DFT results

Formula	Symmetry	Case	Functional	Remark	Result
Sb2Te3	-	Sb recoil, tetradymite, 6 × Te coordination, 140-atom box at 0 K, r2SCAN+rVV10 equilibrium lattice, recoil about 3° off [11-20] and 43° off a bond, impact parameter 0.2 Å to the Sb atom 4.3 Å downstream	r2SCAN molecular dynamics	not checked against measurements	TDE for any surviving defect 7.24 eV
InP	No. 216	P recoil, 4-fold coordinated by In, 144 atoms in the cell, 0 K, knock-on direction ≈3° from [111] and 68° from an outward bond vector, In atom 4.4 Å ahead and 2.2 Å off that line	r2SCAN molecular dynamics	not checked against measurements	TDE for any surviving defect 8.69 eV; displacement threshold energy Ed for creating a Frenkel pair of any atom 8.69 eV
WS2	-	S recoil, 2H polytype, coordinated by 3 W, 150-atom supercell, T = 0 K, r2SCAN+rVV10 lattice parameters, recoil direction about 3° from [000-1] and 128° from the direction to a bonded neighbor, impact parameter 0.2 Å with the W atom 4.7 Å ahead	r2SCAN molecular dynamics	not checked against measurements; not every stronger kick left damage	TDE for any surviving defect 8.69 eV; displacement threshold energy Ed for creating a Frenkel pair of any atom 8.69 eV